Crystal & Space group & Method & θ$_{D}$ from elastic constants [K] \\
\hline
PtRh4Au4 & I4/mmm & PET-OMat-S (machine-learned potential) & 238.7 \\